Compound	Case	Theory	Remark	Result
bare W(110)	reaction Al(iBu)3 → Al(iBu)2* + iBu* (Al(iBu)3 = triisobutylaluminium) at a full inhibitor layer of (dimethylamino)trimethylsilane (bound by SiMe3(NMe2) → SiC5H14N* + ½ H2; 2.0 per nm²), 1.48 nm² cell, gas at 10 Pa	transition-state theory on optB88-vdW//r²SCAN+rVV10	not checked against measurements; from a constrained structure, not a true saddle; the inhibitors move aside, over an unknown barrier; the product can fall back, so it assumes a further step that takes 1 s; with estimated vibrations	log10 of the net rate per site in s⁻¹, ignoring competing reactions (150 °C) -24.5; log10 of the net rate per site in s⁻¹, ignoring competing reactions (250 °C) -22.9; log10 of the net rate per site in s⁻¹, ignoring competing reactions (350 °C) -21.9
clean distorted cubic-phase TaN(100)	full inhibitor layer of acetic acid (bound by AcOH → C2H3O2* + ½ H2), 1.54 nm² slab cell, inhibitor loading 5.2 molecules/nm²	r²SCAN+rVV10	its electronic state is in doubt; r2SCAN+rVV10's magnetism here may be an artefact	work function 2.17 eV
clean molybdenum (110) surface	MoCl5 adsorbed on a full inhibitor layer of iodoethane (bound by EtI → C2H5* + I*; 2.6 per nm²), less one molecule per cell,, A = 1.54 nm² per cell	rev-vdW-DF2//r²SCAN+rVV10	not checked against measurements; the inhibitors move aside, over an unknown barrier	molecular adsorption energy (negative if bound) -4.65 eV
amorphous HfO2 with 6.7 OH per nm²	reaction [C3H7O]* + Hf(NMe2)4 → NMe2* + [C3H7O]Hf(NMe2)3 (Hf(NMe2)4 = tetrakis(dimethylamido)hafnium) at a full inhibitor layer of isopropanol (bound by iPrOH + OH* → C3H7O* + H2O; 5.0 per nm²), 1.19 nm² cell, gas at 10 Pa	transition-state theory on rev-vdW-DF2//r²SCAN+rVV10	not checked against measurements; from a constrained structure, not a true saddle; one patch of a glass that a learned potential made; the separated products may be too high; the top may be a constrained point on the way into the layer; with estimated vibrations	log10 of the net rate per site in s⁻¹, ignoring competing reactions (150 °C) -33.2; log10 of the net rate per site in s⁻¹, ignoring competing reactions (250 °C) -28.4; log10 of the net rate per site in s⁻¹, ignoring competing reactions (350 °C) -25.0
clean platinum (111) surface	reaction Hf(MeCp)2Me(OMe) → C14H19HfO* + H* (by C-H scission; Hf(MeCp)2Me(OMe) = methoxo(methyl)bis(methylcyclopentadienyl)hafnium), A = 1.07 nm² per cell	RPBE//r²SCAN+rVV10	not checked against measurements; its electronic state is in doubt	reaction energy (from the separated reactants to the adsorbed products) 0.49 eV
amorphous MoO3 surface bearing 4.1 OH groups per square nanometer, a model of the native oxide on Mo metal	reaction [C5H5N]* + Ru(tmm)(CO)3 → [C5H5N]Ru(tmm)(CO)2* + CO (Ru(tmm)(CO)3 = tricarbonyl(trimethylenemethane)ruthenium) at a full inhibitor layer of pyridine (bound by pyridine → C5H4N* + H*; 2.0 per nm²), A = 1.46 nm² per cell	rev-vdW-DF2//r²SCAN+rVV10	not checked against measurements; a structure isn't fully relaxed; from a constrained structure, not a true saddle; one patch of a glass that a learned potential made	transition-state energy (relative to the separated reactants) 1.58 eV; activation barrier (from the adsorbed state) 2.33 eV
TiN(100) (clean surface)	H2 adsorbed on a full inhibitor layer of 1,3-dimethylimidazol-2-ylidene (bound by IMe → C5H7N2* + ½ H2; 3.4 per nm²), A = 1.78 nm² per cell	transition-state theory on r²SCAN+rVV10	this method missed its lab check on layers' densities and losses	log10 of the rate constant of molecular desorption in s⁻¹ (350 °C) 13.0; log10 of the rate constant of molecular desorption in s⁻¹ (450 °C) 13.0
amorphous Si3N4 with surface densities of 4.3 NH2 and 4.3 NH per nm²	reaction C9H22NO3Si* → C9H20O3Si + NH2* at a full inhibitor layer of (3-aminopropyl)triethoxysilane (bound by APTES → SiC9H22NO3* + H*; 1.7 per nm²), A = 1.16 nm² per cell	ωB97M-V//r²SCAN+rVV10	r2SCAN+rVV10 missed its lab check on layers' densities and losses; its edge-sharing tetrahedra may be unusually reactive; one patch of a glass that a learned potential made; the slab has a lower form	activation barrier 3.03 eV; reaction energy (to the adsorbed products) 0.55 eV; reaction energy (to the separated products) 1.88 eV; desorption energy of the gaseous product 1.32 eV